DFT results

compound	system	theory	remark	dopant or impurity segregation energy, bulk Ru substitutional site as zero (negative if trapped) [eV]
Y at the (10-11)[1-210] symmetric tilt grain boundary in hcp Ru	substituting on the most open Ru site, one solute atom per 0.66 nm²	r2SCAN meta-GGA	this method missed its lab check	-0.77